Computed values

formula; symmetry; system; method; remark; result
amorphous In-Ga-Zn oxide (In:Ga:Zn = 1:2:1); -; "Ga atom (neighbours O at 1.89, 1.91, 1.91, 1.93 and 2.08 Å; nearest metal Ga at 2.81 Å; 4.93 Å from the defect) at an O vacancy (charge +1; the missing O was bonded to 1 In, 1 Ga and 1 Zn; nearest metals Ga at 1.9 Å, Zn at 2.3 Å, In at 2.5 Å, Ga at 3.2 Å and Zn at 3.2 Å)"; HSE06 on r2SCAN geometries; "a learned potential made the glass; this form is never the stable one in HSE06"; "net s spin on the atom (in its PAW sphere) 0.004 electrons; net p spin on the atom (in its PAW sphere) 0.004 electrons; net d spin on the atom (in its PAW sphere) 0.001 electrons"
periodic (111) heterostructure of alternating SrTiO3 and CaTiO3 perovskite layers; -; alternating 2 and 2 cation planes, zero stress, space group P1; DD-PBE0 on r2SCAN+rVV10 geometries; not checked against measurements; calculated band gap 3.66 eV
Hf_W point defect in suspended monolayer 2H-WS2; -; -; DFT-HSE06; "a lower bound, as the guest's own compounds aren't counted; not checked against measurements"; "formation energy when neutral (W-rich, with Hf from hcp Hf) -0.29 eV; formation energy when neutral (S-rich, with Hf from hcp Hf) -3.03 eV"
tetragonal copper dialuminide (CuAl2); I4/mcm; free-standing (110) nanofilm (thickness 0.57 nm), 5-atomic-layer slab with two Al-terminated surfaces, each cleaved 1.35 Å above the underlying Al layer, top side carrying an ordered Cl adlayer of 4.9 × 10¹⁴ atoms/cm²; PBEsol on rescaled r2SCAN geometries; not checked against measurements; adsorption energy per Cl atom (against ½ Cl2, negative if bound, without zero-point energy) -2.45 eV
gas-phase reaction Zn(C2H5)F → ZnHF + C2H4; -; -; RPBE//PBE0-D3(BJ); not checked against measurements; reaction enthalpy at 298 K 90.6 kJ/mol
hexafluoroacetylacetone (enol) adsorbed on fluorinated wurtzite ZnO(10-10), with 11.9 F per nm²; -; coverage 0.75 per nm², intact; RPBE-D3//r2SCAN+rVV10; "not checked against measurements; the surface is metastable, as it has a lower form; at best metastable, as a reacted form is lower in r2SCAN+rVV10; a bond of the surface opens"; adsorption energy (negative if bound) -0.59 eV
isolated neutral S–Fe diatomic system; -; lowest electronic state obtained, classical binary collision, repulsive part of the potential only, energy in the centre-of-mass frame; scalar-relativistic CCSD(T); not checked against measurements; "momentum-transfer cross section (at 100 eV) 2.91 Å²; momentum-transfer cross section (at 300 eV) 1.78 Å²; momentum-transfer cross section (at 1000 eV) 0.902 Å²; momentum-transfer cross section (at 3000 eV) 0.420 Å²"
gas-phase dissociative attachment (e + TaF3(NH2) → NH2 + TaF3⁻); -; -; CCSD(T)//ωB97X-D3(BJ); not checked against measurements; thermochemical threshold energy at 0 K 2.84 eV
sublimation Cd2(S2CNEt2)4(s) → Cd2(S2CNEt2)4(g); -; P21/c phase, molecular solid, 2 formula units in each primitive cell; rev-vdW-DF2; "this method missed its lab check on differences between like compounds; probably too high, as the crystal has no thermal expansion or disorder"; sublimation entropy at 298 K and 1 bar 333 J/(mol K)
a-In2O3; -; O atom (bonded to 4 In at 2.12 to 2.25 Å), quenched sample no. 4, free of defects; r2SCAN with semicore states; "such values missed their lab check; a learned potential made the glass"; quadrupole coupling C_Q of ¹⁷O 2.03 MHz
β-silicon nitride; -; As(N) defect, charge +1, spin 1/2, on the N site with 3 Si at a mean 1.73 Å, about C3h symmetry, nucleus: N with 3 Si at 1.71 to 1.74 Å, 3.01 Å from the atom with the most spin, mean of 6 alike; r2SCAN on HSE06 geometries; this charge is never the stable one; "quadrupole coupling eQVzz/h of ¹⁴N -2.09 MHz; net spin on the atom (in its Voronoi cell) 0.014 electrons"
the first intermediate in the aqueous cleavage of the Si-H bond of Si(OSiH3)3-H (a cluster model of silicon's native oxide) by OH⁻ with N(CH3)4⁺; -; "3 further explicit waters, etchant at 1 mol/L, its parts already together, associative path; at this point: adduct"; ωB97M-V/SMD//B3LYP-D4; -; "Si-H Wiberg bond order (bond to the leaving group) 0.78; intrinsic atomic orbital charge on the central Si 1.60 e; intrinsic atomic orbital charge on the leaving H -0.25 e"
adsorbed NH3 layer on Mo–N-terminated β-phase Mo2N(001); -; simulation cell of 1.08 nm² in the surface plane; r2SCAN+rVV10//rev-vdW-DF2; not checked against measurements; "mean adsorption energy per adsorbate (negative if bound) (0.9 per nm²) -1.35 eV; mean adsorption energy per adsorbate (negative if bound) (3.7 per nm²) -1.22 eV; mean adsorption energy per adsorbate (negative if bound) (5.6 per nm²) -1.10 eV; mean adsorption energy per adsorbate (negative if bound) (7.4 per nm²) -1.01 eV; mean adsorption energy per adsorbate (negative if bound) (8.3 per nm²) -0.97 eV"
amorphous In-Ga-Zn oxide (In:Ga:Zn = 4:2:3); -; "O atom (bonded to 2 In and 1 Zn; to 3 In and 1 Zn without the defect; 1.71 Å from the defect) at interstitial H (charge +1; as a hydroxyl; nearest metals Zn at 2.3 Å, In at 2.6 Å, In at 2.6 Å, Zn at 2.6 Å and In at 3.0 Å)"; LAK on r2SCAN geometries; "such values missed their lab check; a learned potential made the glass; the structure isn't a minimum in HSE06; includes a lasting rearrangement of the glass"; quadrupole coupling C_Q of ¹⁷O 3.38 MHz
substrate-free HfO2 film 6 cation layers thick, cut parallel to the (110) plane of the tetragonal P42/nmc crystal; -; indices referred to a 3.6 × 3.6 × 5.2 Å cell, 2 O adsorbed as peroxide per 26 Å² surface cell on each side; PBEsol on r2SCAN+rVV10 geometries; "not checked against measurements; the bare film was held to its symmetry"; energy change from the bare film (per O added as a peroxide, taking up O2, negative if favorable) -0.197 eV
clean TiN(100); -; "reaction Ru(C6H6)(chd) → Ru(chd)* + C6H6* (Ru(C6H6)(chd) = (benzene)(1,3-cyclohexadiene)ruthenium) at a full inhibitor layer of butanethiol (bound by BuSH → C4H9S* + ½ H2; 5.6 per nm²), 10 Pa gas pressure, 1.78 nm² cell"; transition-state theory on optB88-vdW//r2SCAN+rVV10; "not checked against measurements; from a constrained structure, not a true saddle; its electronic state is in doubt; the inhibitors move aside, over an unknown barrier; the reference layer relaxed to a lower form; with estimated vibrations"; log10 of the rate constant of the reaction from the adsorbed state in s⁻¹ (250 °C) -48.9
4H-SiC (P63mc) with Al on 2.08% of the C sites (1.0×10²¹ cm⁻³); -; periodic array of neutral dopants, site beside 4 Si (hexagonal), at the undoped r2SCAN lattice, site symmetry 3m; DFT-r2SCAN; "not checked against measurements; another form is close in energy, and other methods may prefer it"; "mean nearest-neighbor distance of Al 2.207 Å; shortest nearest-neighbor distance of Al 2.197 Å; longest nearest-neighbor distance of Al 2.210 Å; displacement of Al from the lattice site 0.02 Å; magnetic moment per dopant 1 μB; mean nearest-neighbor distance of the replaced atom in the undoped host 1.886 Å"
wurtzite Al0.83Sc0.17N with Lu on 4.17% of the cation sites; -; stress-free, one quasi-random Al38Sc8Lu2N48 cell; r2SCAN+rVV10; -; "volume per cation site 22.33 Å³; c/a ratio 1.568; mean internal parameter u 0.3876"
CH3C(CH2)CH3 surface species on a Mo5Si3(110) slab with silicon termination; -; -; r2SCAN+rVV10//rev-vdW-DF2; the same calculation in rev-vdW-DF2 missed its lab check on binding energies; "harmonic free energy of adsorption at 10 Pa (200 °C) -0.14 eV; harmonic free energy of adsorption at 10 Pa (300 °C) 0.13 eV; harmonic free energy of adsorption at 10 Pa (400 °C) 0.40 eV"
NiAl (CsCl prototype), Σ5 (210)[001] symmetric tilt GB, Zr on Al site; -; substitutional at an Al site 3.5 Å from the GB plane, one solute per 0.73 nm²; DFT-r2SCAN; not checked against measurements; segregation energy from a substitutional site in bulk NiAl (negative if bound) 0.11 eV
HfF4(100) with one added HfF4 unit; -; ligand transfer F* + AlCl(CH3)2 → Cl* + AlF(CH3)2, which hands Cl to the added Hf atom (originally bonded to 6 F), 1.52 nm² cell; HSE06-D3(BJ)//r2SCAN+rVV10; not checked against measurements; "adsorption energy before reaction (negative if bound) -1.66 eV; reaction energy (from the separated reactants to the separated products) 0.03 eV; reaction energy (from the separated reactants to the adsorbed products, before desorption) -1.91 eV; desorption energy of the gaseous product 1.94 eV"
amorphous SiO2 of low density; -; one H2O molecule, at one cell's bottleneck, centred 3.12 Å from the nearest atom of the undisturbed glass, closest contact H to O 2.25 Å; rev-vdW-DF2 on r2SCAN+rVV10 geometries; "not checked against measurements; the glass is a bond-switching model; a lower path may be missing"; "barrier to permeation (highest point of the easiest path through the glass, relative to the free gas) -0.24 eV; barrier to diffusion (highest point of the easiest path through the glass, relative to the lowest site) 0.22 eV"
HfO2:Yb (Pca2₁, 12.5% cation-site substitution, 3.12% of O sites vacant for charge balance); -; at zero stress, single quasirandom Hf28Yb4O62 supercell without domain walls, tensor axes: 1 long axis, 3 along P (P = 0 in fluorite); r2SCAN+rVV10; not checked against measurements; "elastic constant C11 356 GPa; elastic constant C22 393 GPa; elastic constant C33 397 GPa; elastic constant C23 135 GPa; elastic constant C13 118 GPa; elastic constant C12 152 GPa"
reduced-density amorphous InGaZnO4 (ρ = 5.53 g cm⁻³); -; "O atom (bonded to 1 In and 2 Ga; 2.86 Å from the defect) at interstitial H (charge +1; as a hydroxyl; nearest metals Ga at 2.4 Å, Ga at 2.5 Å, In at 2.7 Å, Ga at 2.8 Å and In at 3.5 Å)"; LAK on r2SCAN geometries; "such values missed their lab check; a learned potential made the glass"; quadrupole coupling C_Q of ¹⁷O 5.13 MHz
gas-phase reaction RhCp(chd) + NH3 → Rh(NH2)(chd) + CpH; -; chd: 1,3-cyclohexadiene; ωB97M-V; -; "magnitude of the transition state's imaginary frequency 1067 cm-1; N-H distance in the transition state (breaking bond) 1.471 Å; Rh-C distance in the transition state (breaking bond) 3.135 Å; C-H distance in the transition state (forming bond) 1.269 Å; Rh-N distance in the transition state (forming bond) 2.062 Å"
the gas-phase ligand exchange Pt(CH3)2(CO)2 + AlCl3 → Pt(CH3)Cl(CO)2 + Al(CH3)Cl2; -; -; transition-state theory with Eckart tunneling on ωB97M-V//ωB97X-D3(BJ); "not checked against measurements; overstated, as the saddle lies below the reactants"; "log10 of the reaction probability per collision (100 °C, high-pressure limit) -6.8; log10 of the reaction probability per collision (200 °C, high-pressure limit) -6.7; log10 of the reaction probability per collision (300 °C, high-pressure limit) -6.6; log10 of the reaction probability per collision (400 °C, high-pressure limit) -6.5"
hydroxylated monoclinic ZrO2(001), with 7.5 bridging OH per nm²; -; reaction O-H* + Zr(NMe2)4 → O-Zr(NMe2)3* + HNMe2 (first ligand exchange), 1.07 nm² cell; rev-vdW-DF2//r2SCAN+rVV10; "not checked against measurements; crowded by its periodic images"; adsorption energy before reaction (negative if bound) -1.75 eV
hydroxylated (001) surface of anatase TiO2 with 4.7 terminal OH groups per nm²; -; "surface Ti atom (bonded to 5 O, and to O of the adsorbate; 1.5 Å below the adsorbate-free surface's top heavy atom) beside the adsorbed product of the step O-H* + MoO2Cl2 → O-MoO2Cl* + HCl, coverage 0.78 × 10¹⁴ cm⁻²"; PBEsol ΔSCF on r2SCAN+rVV10 geometries; "its lab check passed, but had no case like this; the real surface's full reconstruction is left out; the product may have lower forms; less sure for a transition metal in a compound"; core-level Ti 2p3/2 binding-energy shift (relative to the substrate's own line) -0.12 eV
anatase TiO2 supercell of 8 formula units containing 2 N substituted for O and 1 O vacancy; -; lowest-energy config. found, stress = 0, SG C2/m; r2SCAN+rVV10; not checked against measurements; "share of N in the valence band edge 0.52; share of O in the valence band edge 0.39; share of Ti in the valence band edge 0.09; share of Ti in the conduction band edge 0.97"
sublimation Y2(C4H14NSi2)6(s) → Y2(C4H14NSi2)6(g) (C4H14NSi2 has SMILES C[SiH](C)[N-][SiH](C)C); -; P-1 phase, molecular solid, 2 formula units in each primitive cell; rev-vdW-DF2; this method missed its lab check on differences between like compounds; change in zero-point energy on sublimation -3.1 kJ/mol
beta-Ga2O3; C2/m; Mg on Ga's site, charge 0, spin 1/2, on the Ga site with 6 O at a mean 2.00 Å, about C1 symmetry, nucleus: Ga with 6 O at 1.93 to 2.09 Å, 2.09 Å from the atom with the most spin; DD-PBE0 on HSE06 geometries; the isotropic part lacks core polarization; "isotropic ⁶⁹Ga hyperfine coupling a -39.8 MHz; axial ⁶⁹Ga hyperfine coupling b (A∥ = a + 2b) 0.33 MHz"
diamond cubic Si; Fd-3m; B on Si's site next to In on Si's site, net spin 1 μB at charge -1 and 0 μB at charge -2; HISS; "the pair isn't bound at some charges; such values missed their lab check"; "vertical emission energy if radiative (electron capture at charge -1) 0.37 eV; vertical photoionization energy (electron release from charge -2) 0.79 eV; vertical emission energy if radiative (hole capture at charge -2) 0.63 eV; vertical photoionization energy (hole release from charge -1) 1.05 eV"